Simulation summary

compound & space group & case & functional & thermoelectric power (TEP) at 600 K with doping of 1e+18 per cubic centimetre [uV/K] & thermoelectric power (TEP) at 600 K with doping of 1e+19 per cubic centimetre [uV/K] & thermoelectric power (TEP) at 600 K with doping of 1e+20 per cubic centimetre [uV/K] & thermoelectric power (TEP) at 600 K with doping of 1e+21 per cubic centimetre [uV/K] \\
\hline
CuPt-ordered Ga$_{0.5}$Al$_{0.5}$As & R3m, rhombohedral & valence-band holes & HSE06 + SOC & 570 & 374 & 196 & 81 \\